Simulation summary

## wurtzite GaN with Ca on 8.33% of the cation sites and Ti on 8.33% of the cation sites, stress-free, one quasi-random Ga40Ca4Ti4N48 cell
HSE06 results
remark: not checked against measurements
c-axis longitudinal acoustic velocity with piezoelectric stiffening: 7.56 km/s

## wurtzite-structure AlN with 4.17% of its cation sites occupied by B, (0001) epitaxial film, +1% biaxial strain, alloy modeled by one Al₄₆B₂N₄₈ SQS
r2SCAN results
remark: not checked against measurements
c-axis longitudinal acoustic velocity with piezoelectric stiffening: 11.04 km/s

## wurtzite AlN with Ca on 8.33% of the cation sites and Hf on 8.33% of the cation sites, stress-free, one quasi-random Al40Ca4Hf4N48 cell
LDA results
c-axis longitudinal acoustic velocity with piezoelectric stiffening: 8.68 km/s

## wurtzite-structure Al₀.₆₇Sc₀.₃₃N with 16.7% of its cation sites occupied by La, (0001) epitaxial film, 0% biaxial strain, alloy modeled by one Al₂₄Sc₁₆La₈N₄₈ SQS
LDA results
remark: not checked against measurements
c-axis longitudinal acoustic velocity with piezoelectric stiffening: 7.17 km/s